DFT results

Compound, Space group, Case, Theory, Remark, Energy of substitution [eV]
Nb2WSi3C6, P3m1, "Ge substituting for C (site 1 of 6), 1 in 24", PET-OMAD-S (machine-learned potential), -, 3.0
Mg4Pt2InAl, P-6m2, "Cd substituting for In, 1 in 4", r2SCAN meta-GGA, -, 0.6
tetragonal TiNb4C4, I4/m, "B on the C site (B_C), substituted fraction x = 1/16", HSE06 hybrid DFT, -, 0.2
rhombohedral Mg3Y4Sn, R-3m, "Pb on the Mg site (Pb_Mg) (next to 3 Mg, 3 Sn and 8 Y), substituted fraction x = 1/12", DFT (PBEsol), -, -1.1
L12 Ni3Fe, Pm-3m, "Be on the Fe site (Be_Fe), substituted fraction x = 1/8", DFT (PBEsol), -, -0.5
cubic V6AlGe, Pm-3, "As on the Ge site (As_Ge), substituted fraction x = 1/4", DFT (PBEsol), -, -0.5
tetragonal Ba2SbTe5, I4mm, "As on the Sb site (As_Sb), substituted fraction x = 1/4", vdW-DF2, doubtful, 0.3
tetragonal Mg3Pt12Ag, P4/mmm, "Zn on the Mg site (Zn_Mg) (site 1 of 2), substituted fraction x = 1/6", SevenNet-l3i5 (machine-learned potential), -, 1.0